Simulation summary

| Crystal | Space group | System | Method | Remark | Electron affinity [eV] |
|---|---|---|---|---|---|
| IrAsTe | P21/c | (001) surface, 12.4 Å film | TM | - | 4.5 |
| (100)-oriented Cd1 Cl4 K2 surface | C2/m, No. 12 | 17.2-Å-thick slab | DFT (LDA) | - | 2.9 |
| (112̄0)-oriented Br6 Mg1 Rb1 Sb1 surface | P312, No. 149 | 7.1-Å-thick slab | HSEsol | - | 3.4 |
| (010)-oriented Au1 Cl2 K1 surface | C2/m, No. 12 | 14.8-Å-thick slab | hybrid DFT (HSE06) | - | 2.1 |
| (010)-oriented Ag2 Se1 surface | Pnma, No. 62 | 7.2-Å-thick slab | HLE16 | - | 5.1 |
| PbSbO2I | P21/m | (010) surface, 10.6 Å film | DFT (r2SCAN) | - | 2.9 |
| (112̄0)-oriented K4 Sb2 Zn1 surface | R3̄m, No. 166 | 14.8-Å-thick slab | r²SCAN+rVV10 | - | 2.3 |
| Ga4 In2 Se1 Te5 | Cm, No. 8 | 2D sheet, thickness 1 layer | HISS | doubtful | 3.4 |